First-principles data

According to MACE-MPA-0 (a learned potential that was trained on PBE), at its own relaxed structure and not DFT's, cubic Laves phase HoIr2 has a formation enthalpy of -0.82 eV per atom. According to vdW-DF2, Y3Ga5O12 in Ia-3d has a formation enthalpy of -2.75 eV per atom. Experimentally, AlCl3 (C2/m) has a formation enthalpy of -704.2 kJ/mol (298.15 K). At the B3LYP level, monoclinic AlCl3 in C2/m, #12 (remark: it relaxed far from the starting structure) shows a formation enthalpy of -1.71 eV per atom. At the r²SCAN level, B2 ScAl in Pm-3m shows a formation enthalpy of -0.47 eV per atom. At the r2SCAN+rVV10 level, hexagonal FeGe in P6/mmm shows a formation enthalpy of -0.01 eV per atom. Experiment gives MoO3 (Pnma) a formation enthalpy of -180.3 kcal/mol (orthorhombic MoO3 type, 298 K). At the B3LYP level, alpha-MoO3 in Pnma (remark: it relaxed far from the starting structure) shows a formation enthalpy of -2.05 eV per atom. Measurements on TaCl3 (phase not stated) find a formation enthalpy of -540 kJ/mol, or -1.4 eV/atom (nonstoichiometric phase). According to r2SCAN+rVV10, monoclinic TaCl3 in C2/m, #12 has a formation enthalpy of -1.50 eV per atom. According to AM05, Cs3Cu2I5 in Pnma has a formation enthalpy of -0.98 eV per atom.